transition-state theory on rev-vdW-DF2//r2SCAN+rVV10 (no better than guessing on published processes) run on clean W(110) vs. a-Si3N4 bearing 4.3 NH2/nm² and 4.3 NH/nm², initial uptake of HfCl4 after the inhibitor N,N-dimethylaniline (100 Pa; a full layer wherever it stays), precursor partial pressure 10 Pa (remark: this method missed its lab check on sticking probabilities; first steps on ideal surfaces, not a film's selectivity; one patch of a glass that a learned potential made; the limits are for a further step that takes 1 s or no time; the slab has a lower form; this approach missed its lab check on selectivity; uptake on Si3N4 may be too high; uptake on W(110) may be too low) finished: lower bound on the orders of magnitude by which uptake is faster on W(110) than on Si3N4 at 150 °C = -10.2, lower bound on the orders of magnitude by which uptake is faster on W(110) than on Si3N4 at 250 °C = -11.7, lower bound on the orders of magnitude by which uptake is faster on W(110) than on Si3N4 at 350 °C = -12.7, upper limit of the common logarithm of the uptake rate on W(110) divided by that on Si3N4, 150 °C = 0.0, upper limit of the common logarithm of the uptake rate on W(110) divided by that on Si3N4, 250 °C = -0.2, upper limit of the common logarithm of the uptake rate on W(110) divided by that on Si3N4, 350 °C = -0.6